First-principles data

B5N3P2 (space group Imm2, #44); GFN1-xTB (tight binding) (remark: doubtful); hole mass (harmonic mean over directions): 0.478 m_e
Pb4SSe2Te (space group R3m, #160); PBEsol (remark: doubtful); hole mass (harmonic mean over directions): 0.104 m_e
MgAs2O4 (space group C2/m); PBEsol; hole mass (harmonic mean over directions): 3.603 m_e; shear modulus (Hill average): 27.65 GPa; Young's modulus (Hill average): 63.38 GPa; highest zone-centre vibration of the computed cell: 683.7 cm⁻¹; Poisson's ratio (Hill average): 0.146; longitudinal speed of sound in a polycrystal: 4.095 km/s
Sr2YAgSe4 (space group P2/m); r²SCAN; hole mass (harmonic mean over directions): 0.536 m_e